ωB97M-V//ωB97X-D3(BJ) predicts that the gas-phase dissociation GaMe2(vinyl)⁻ → GaMe2⁻ + C2H3 (remark: not checked against measurements; the ion is at best metastable) has a fragmentation energy at 0 K of 2.57 eV.
DFT-r2SCAN gives Ga_Ta substitutional defect in amorphous Ta4N5 (arithmetic mean over sites) (remark: not checked against measurements; a learned potential made the glass; only 2 sites gave a value; sites were chosen for an easy hop of the host's atom) a defect-pair binding energy with a neighbouring V_Ta (positive: attractive, negative: repulsive) of 0.11 eV and an activation barrier for a jump into an adjacent vacant Ta site of 0.42 eV.